{"compound": "Ca2ScAlO5", "space_group": "No. 46", "method": "DFT (r2SCAN)", "formation energy from the elements [eV/atom]": -3.41}
{"compound": "Nb18O19", "space_group": "P4/mmm", "method": "r2SCANh", "formation energy from the elements [eV/atom]": -2.25}
{"compound": "Mg5Ta4O15", "space_group": "No. 1", "method": "DFT (r2SCAN)", "formation energy from the elements [eV/atom]": -3.06}
{"compound": "Bi8Mo4O23(O2)", "space_group": "No. 1", "method": "r2SCAN+rVV10", "formation energy from the elements [eV/atom]": -1.69}
{"compound": "Zr2WSi2", "space_group": "No. 127", "method": "DFT (r2SCAN)", "formation energy from the elements [eV/atom]": -0.77}
{"compound": "ScMo2N3", "space_group": "R32", "method": "DFT (r2SCAN)", "formation energy from the elements [eV/atom]": -1.00}
{"compound": "MnFe2VSb(PO4)6", "space_group": "No. 146", "method": "r2SCAN+U", "formation energy from the elements [eV/atom]": -2.26}
{"compound": "CdCoS2", "space_group": "No. 33", "method": "r2SCAN+rVV10", "formation energy from the elements [eV/atom]": -0.61}
{"compound": "orthorhombic In2W3O12", "method": "hybrid DFT (HSE06)", "formation energy from the elements [eV/atom]": -2.02}
{"compound": "CsSrRu2Rh2Ge2As2", "space_group": "No. 115", "method": "DFT (r2SCAN)", "formation energy from the elements [eV/atom]": -0.68}
{"compound": "Bi2ZnO5", "space_group": "No. 61", "method": "DFT (r2SCAN)", "formation energy from the elements [eV/atom]": -1.20}
{"compound": "Cu3Sc2AlO6", "space_group": "No. 164", "method": "DFT (r2SCAN)", "formation energy from the elements [eV/atom]": -2.42}
{"compound": "Sr5CdIr4O18", "space_group": "No. 5", "method": "DFT (r2SCAN)", "formation energy from the elements [eV/atom]": -1.71}
{"compound": "InPO3", "space_group": "No. 4", "method": "vdW-DF3-opt2", "formation energy from the elements [eV/atom]": -1.85}
{"compound": "BaI2", "space_group": "P-3m1", "method": "optB86b-vdW", "formation energy from the elements [eV/atom]": -1.78, "expt.": "BaI2 (Pnma): formation enthalpy -144.7 kcal/mol (298.15 K)"}
{"compound": "BeHf6Cl12", "space_group": "No. 148", "method": "r2SCAN+rVV10", "formation energy from the elements [eV/atom]": -1.85}
{"compound": "KAg2SbO4", "space_group": "P4122", "method": "DFT (r2SCAN)", "formation energy from the elements [eV/atom]": -1.13}
{"compound": "Ni2TaSi", "space_group": "No. 194", "method": "DFT-PBEsol", "formation energy from the elements [eV/atom]": -0.59}
{"compound": "CuNi40IrTe32", "space_group": "Pm", "method": "DFT (r2SCAN)", "formation energy from the elements [eV/atom]": -0.15}
{"compound": "NiAl", "space_group": "Pnma", "method": "DFT (r2SCAN)", "formation energy from the elements [eV/atom]": -0.57, "expt.": "NiAl (Pm-3m): formation enthalpy -118 kJ/mol"}
{"compound": "CsLaTi2O6", "space_group": "No. 123", "method": "DFT (r2SCAN)", "formation energy from the elements [eV/atom]": -3.25}
{"compound": "V3O2Te4", "space_group": "No. 12", "method": "r2SCAN+rVV10", "formation energy from the elements [eV/atom]": -1.10}
{"compound": "Ba4AgCu3S4F4", "space_group": "P-42m", "method": "hybrid DFT (HSE06)", "formation energy from the elements [eV/atom]": -2.21}
{"compound": "ordered Mg0.25Cd0.5Zn0.25Te", "space_group": "No. 82", "method": "HSE06+D3", "formation energy from the elements [eV/atom]": -0.60}
{"compound": "Li2Sm2Ge3", "space_group": "No. 63", "method": "DFT (r2SCAN)", "formation energy from the elements [eV/atom]": -0.79}
{"compound": "CaMgW2O8", "space_group": "No. 14", "method": "hybrid DFT (HSE06)", "formation energy from the elements [eV/atom]": -2.52}
{"compound": "ordered Hg0.45Cd0.55Te0.2S0.8", "space_group": "No. 81", "method": "r2SCAN+rVV10", "formation energy from the elements [eV/atom]": -0.49}
{"compound": "InNbWO6", "space_group": "No. 46", "method": "r2SCAN+U", "formation energy from the elements [eV/atom]": -2.32}
{"compound": "CsSe4S5", "space_group": "No. 2", "method": "r2SCAN+rVV10", "formation energy from the elements [eV/atom]": -0.23}
{"compound": "Th2TiO6", "space_group": "No. 15", "method": "DFT (r2SCAN)", "formation energy from the elements [eV/atom]": -3.81}
{"compound": "delafossite AgScO2", "space_group": "R-3m", "method": "DFT (r2SCAN)", "formation energy from the elements [eV/atom]": -2.50}
{"compound": "LiSr2BiSe", "space_group": "No. 11", "method": "DFT (r2SCAN)", "formation energy from the elements [eV/atom]": -1.47}